Calculations on an O atom (neighbours Ga at 1.81 Å (which has 4 O), In at 2.11 Å (6 O), In at 2.34 Å (5 O); 3.36 Å from the defect) at an O vacancy (charge +2; the missing O was bonded to 1 Ga and 2 Zn; nearest metals Zn at 2.3 Å, Ga at 2.3 Å, Ga at 3.0 Å, Zn at 3.2 Å and Ga at 3.8 Å) in low-density a-InGaZnO<sub>4</sub> (ρ = 5.53 g/cm³) (spectral broadening 1 eV, measured ZnO peak used as the energy calibration standard) with r2SCAN with a full core hole (remark: such values missed their lab check; a learned potential made the glass; includes a lasting rearrangement of the glass) yield an E<sub>onset</sub> (O K-edge, σ = 0.25 Mb) of 531.57 eV, a centroid energy of the O K-edge absorption spectrum between 528 and 548 eV of 538.35 eV, an energy of the 1st of 3 peaks in the oxygen K-edge X-ray absorption spectrum of 533.2 eV, an O K-edge XAS peak position (peak 2 of 3) of 536.0 eV and an energy of the 3rd of 3 peaks in the O K-edge XAS spectrum of 543.9 eV.